Calculated properties

Crystal	Symmetry	System	Functional	Remark	Result
Ti2Ag	I4/mmm, #139	+3% strain applied along the [110] axis	PW91	-	D(E) averaged from about 0.2 eV below to about 0.2 eV above E_F 0.653 states/eV per atom; mean Fermi velocity ⟨v_F⟩ 3.519 10⁵ m/s
AlB5As6	Amm2, #38	-	HSE06@PBE	-	computed band gap 0.76 eV
InGaS2	P-6m2	+2% biaxial strain in the (0001) plane	PBE+D3	-	effective mass of electrons 0.13 m_e
GaAl2	I4/mmm, #139	+0.8% strain applied along the [100] axis	AM05	doubtful: the k-mesh, or the interpolation on it, may be too coarse	D(E) averaged from about 0.2 eV below to about 0.2 eV above E_F 0.353 states/eV per atom; mean Fermi velocity ⟨v_F⟩ 13.21 10⁵ m/s